First-principles data

r²SCAN gives Ir$_3$RuLa$_2$P$_4$ (space group P$\bar{4}$m2) an absorption cross section per unit volume of a small sphere in water from 400 to 700 nm of 13 μm²/μm³ and an absorption cross section per unit volume of a small sphere in water from 700 to 1350 nm of 6.7 μm²/μm³.
r²SCAN gives Ga$_3$Zn$_4$PdCa$_2$ (space group P$\bar{4}$m2) a Fermi-level density of states of 0.36 per eV per atom.
r²SCAN gives AuCuCa$_2$As$_2$ (space group P$\bar{6}$m2) a per-atom electron population of the occupied Cu(3d) states of 9.8, a centre of gravity of the occupied Cu 3d states with respect to the Fermi energy of -3.67 eV, a per-atom electron population of the occupied Au(5d) states of 9.5, a centre of gravity of the occupied Au 5d states with respect to the Fermi energy of -5.92 eV, a per-atom electron population of the occupied As(4s) states of 1.7 and a centre of gravity of the occupied As 4s states with respect to the Fermi energy of -12.02 eV.
r²SCAN gives Ni9SbAs2 (space group P4/mmm) a net spin magnetic moment including spin–orbit interaction of 3.44 μB per formula unit.
r²SCAN predicts that La4CoSn2 (space group P21/m) has a 5d-projected local density of states at the Fermi level per eV per lanthanum atom of 0.55, a 4f-projected local density of states at the Fermi level per eV per lanthanum atom of 0.068, a 3d-projected local density of states at the Fermi level per eV per cobalt atom of 0.30, a 5s-projected local density of states at the Fermi level per eV per tin atom of 0.010 and a 5p-projected local density of states at the Fermi level per eV per tin atom of 0.22.
r²SCAN predicts that CsZn4(BO3)(PO4)2 (space group P2_1/m) has an electron effective mass at 2° from [101] of 0.46 m_e and a m$_e$* perpendicular to that axis of 0.50 m_e.
r2SCAN+rVV10 gives Tl3U2TiSe6 (space group C2/m) an absolute local spin moment on U including SOC of 2.30 μ_B, an absolute local spin moment on Ti including SOC of 1.25 μ_B and a net spin magnetic moment including spin–orbit interaction of 6.76 μB per formula unit.
r²SCAN gives Ru$_5$Nb$_2$ScB$_2$ (space group Cmmm) an E$_{form}$ of -0.59 eV atom⁻¹.